DFT results

optB88-vdW on rev-vdW-DF2 geometries predicts that an ordered monolayer of the phosphonic acid C10H6F17O3P (R-PO(OH)2 → RPO3H* + H*, R = 1H,1H,2H,2H-perfluorodecyl, H* on a surface anion) on bare tetragonal SrTiO3(001), SrO-ended (1.65 molecules per square nanometre, with 1 in the computational cell) (remark: not checked against measurements; protons moved, so the layer isn't quite the equation's product) has an average reaction energy per adsorbate (uncoated surface and gas as reference, negative = favourable) of -4.68 eV.

rev-vdW-DF2 predicts that an ordered monolayer of the phosphonic acid C12H11O3P (R-PO(OH)2 → RPO3H* + H*, R = biphenyl-4-yl, H* on a surface anion) on bare monoclinic ZrO2(-111) (2.25 molecules per nm², 1 per cell) (remark: not checked against measurements; protons moved, so the layer isn't quite the equation's product) has an average reaction energy per adsorbate (uncoated surface and gas as reference, negative = favourable) of -3.64 eV and a ΔE<sub>rxn</sub> per unit area (vs uncoated surface + gas, negative if exothermic) of -8.2 eV/nm².